Calculated properties

Within r2SCAN, a C dangling bond (backed by three Si) with added Cl near the interface of SiO2 on the polar faces of 4H-SiC (0.9 Å into the 4H-SiC from interface 2, the C face, (000-1), of 4H-SiC against SiO2) (remark: one site in one model; the site was built around H, so may be tight; a lower structure may be missing; not checked against measurements) is found to have a binding energy of Cl relative to a free Cl atom (positive if bound), charge state 0 before and after binding of 0.72 eV, a Cl binding energy Eb (vs. free atom, positive = bound, EF at the 4H-SiC VBM) of 0.72 eV, a binding energy relative to an isolated Cl atom with the Fermi level at midgap of 4H-SiC (positive = bound) of 0.72 eV and a Cl binding energy relative to the gas-phase atom (positive when bound, electron chemical potential at the 4H-SiC CBM) of -0.40 eV.
the gas-phase reaction In(CH3)I2 + HI → InI3 + CH4 was studied in transition-state theory with Eckart tunneling on PW6B95-D3(BJ)//ωB97X-D3(BJ) (remark: the same calculation in ωB97M-V missed its lab check on rates), where its log₁₀ of the rate coefficient in cm³ molecule⁻¹ s⁻¹ at 100 °C in the high-pressure limit equals -20.4, its log₁₀ of the rate coefficient in cm³ molecule⁻¹ s⁻¹ at 200 °C in the high-pressure limit equals -19.1, its log₁₀ of the rate coefficient in cm³ molecule⁻¹ s⁻¹ at 300 °C in the high-pressure limit equals -18.1 and its log₁₀ of the rate coefficient in cm³ molecule⁻¹ s⁻¹ at 400 °C in the high-pressure limit equals -17.4.